{"formula": "PdAuAl4", "sg": "R-3m", "xc": "PW91", "DOS near EF (about ±0.2 eV) [states/eV per atom]": 0.345}
{"formula": "NiS", "case": "(001) film, about 14 Å thick", "xc": "DFT (r2SCAN)", "DOS near EF (about ±0.2 eV) [states/eV per atom]": 0.765}
{"formula": "Li-Cd compound Li3Cd", "sg": "Fm-3m", "xc": "PBEsol+D3", "DOS near EF (about ±0.2 eV) [states/eV per atom]": 0.442, "average vF [10⁵ m/s]": 7.863}
{"formula": "lanthanum nickel phosphide LaNi2P2", "sg": "I4/mmm", "case": "(100) surface, film 4.0 angstroms in thickness", "xc": "DFT (LDA)", "DOS near EF (about ±0.2 eV) [states/eV per atom]": 0.608}
{"formula": "lanthanum aluminum germanide LaAl2Ge2", "sg": "P-3m1", "case": "(11-20) surface, film 6.5 angstroms in thickness", "xc": "DFT-PBE", "DOS near EF (about ±0.2 eV) [states/eV per atom]": 0.329}
{"formula": "hcp Sc", "sg": "P6_3/mmc", "xc": "DFT-PBEsol", "DOS near EF (about ±0.2 eV) [states/eV per atom]": 1.936, "average vF [10⁵ m/s]": 2.369}
{"formula": "Co-Fe compound CoFe", "sg": "Pm-3m", "xc": "AM05", "remark": "doubtful", "DOS near EF (about ±0.2 eV) [states/eV per atom]": 3.336, "average vF [10⁵ m/s]": 1.635}
{"formula": "orthorhombic FeTe2", "case": "(001) surface, film 9.7 angstroms in thickness", "xc": "vdW-DF-cx", "remark": "doubtful", "DOS near EF (about ±0.2 eV) [states/eV per atom]": 0.972}
{"formula": "magnesium copper oxide MgCuO2", "sg": "I4_1/amd", "xc": "DFT-PBE", "DOS near EF (about ±0.2 eV) [states/eV per atom]": 0.526}
{"formula": "Ta-Mn-Al compound TaMn2Al", "sg": "Fm-3m", "xc": "DFT (LDA)", "DOS near EF (about ±0.2 eV) [states/eV per atom]": 0.847, "average vF [10⁵ m/s]": 2.290, "spin polarization near the Fermi level [%]": -77.52, "largest local magnetic moment (spin contribution) [μB]": 1.065}
{"formula": "gold lead phosphide Au2PbP2", "sg": "Cmcm", "xc": "DFT-PBE", "DOS near EF (about ±0.2 eV) [states/eV per atom]": 0.338}
{"formula": "Sn2SiGe3", "sg": "P3m1", "xc": "DFT-PBE", "DOS near EF (about ±0.2 eV) [states/eV per atom]": 0.064, "G_VRH [GPa]": 33.65, "E_Hill [GPa]": 83.25, "elastic constant C11 [GPa]": 99.80, "elastic constant C12 [GPa]": 31.17, "elastic constant C13 [GPa]": 25.61}